First-principles data

[HSE06-D3(BJ)//r2SCAN+rVV10 with a CCSD(T) cluster correction] α-cristobalite SiO₂(101) at 4.9 NH₂/nm², etch step (*O)3Si(NH2) + HF(g) + HF(g) → (*O)2SiF(NH2) + *OH + HF(g) (HF breaking the Si-O back bond, with a second HF as the proton's relay), in-plane cell area of 1.63 nm² (remark: not checked against measurements; the surface is metastable, as it has a lower form): ΔE_ads of the co-adsorbed reactant pair (negative if favorable) = -1.28 eV, reaction energy from separated reactants to separated products = 0.47 eV, energy of the adsorbed products relative to the separated reactants = -0.09 eV